First-principles data

r2SCAN run on Sc5Zr3N8 (space group R-3m), interstitial B finished: change in total magnetic moment of the cell on adding one B atom = 0.00 μ_B